Calculations on a Ga atom (in C2H6Ga; bonded to 2 C, and to 2 N of the surface) of the adsorbed product of the step N-H* + GaMe3 → N-GaMe2* + CH4 on GaN(10-10) fully covered with Ga-NH2 and N-H groups (one NH2 per top Ga, one H per top N) (areal coverage of 1.01 per square nanometer) with r²SCAN ΔSCF on r²SCAN+rVV10 geometries (remark: not checked against measurements; the product may have lower forms) yield a chemical shift of the Ga 2p3/2 binding energy referenced to Ga bonded to 3 C in trimethylgallium (TMG) vapor of -2.19 eV, a ground-state (initial-state) contribution to the Ga 2p3/2 binding-energy shift relative to Ga bonded to 3 C in gaseous GaMe3 of -0.67 eV and a final-state (screening) contribution to the Ga 2p3/2 core-level shift relative to Ga bonded to 3 C in gaseous GaMe3 of -1.52 eV. With r²SCAN ΔSCF on r²SCAN+rVV10 geometries, we obtain for a Ga atom (bonded to 3 I, and to O of the surface) of intact adsorbed GaI3 on α-cristobalite SiO2(101) with 4.9 Q³ silanols/nm² (areal coverage of 0.61 per square nanometer) (remark: not checked against measurements) a gallium 2p3/2 core-electron binding energy shift (ΔCEBE) from Ga bonded to 3 I in gaseous GaI3 of -0.98 eV, a ΔBE_initial(Ga 2p3/2) vs. Ga bonded to 3 I in GaI3(g) of -0.56 eV and a Ga 2p3/2 final-state shift (screening part only) vs. Ga bonded to 3 I in GaI3(g) of -0.42 eV. Calculations on a surface Ga atom (bonded to 3 O, and to N of the adsorbate; level with the adsorbate-free surface's top heavy atom; Ga-O 1.82 to 1.95 Å, Ga-adsorbate N 2.01 Å) beside reacted SiMe2(NMe2)2 (split into C4H12NSi (on Ga and O) and C2H6N (on Ga)) on beta-Ga2O3 (010) (clean surface) (areal coverage of 0.73 per square nanometer) with PBEsol ΔSCF on r²SCAN+rVV10 geometries (remark: its lab check passed, but had no case like this; the surface is metastable, as it has a lower form; other products may be lower) yield a gallium 2p3/2 core-electron binding energy shift (ΔCEBE) from the same level in the substrate of 0.67 eV. With PBEsol ΔSCF on r²SCAN+rVV10 geometries, we obtain for a surface Ga atom (bonded to 3 As, and to O of the adsorbate; 0.5 Å below the adsorbate-free surface's top heavy atom) beside intact adsorbed O3 on clean In0.5Ga0.5As(110) surface (areal coverage of 0.69 per square nanometer) (remark: its lab check passed, but had no case like this; the alloy is an ordered stand-in; at best metastable, as a reacted form is lower) a gallium 2p3/2 core-electron binding energy shift (ΔCEBE) from the same level in the substrate of -0.46 eV.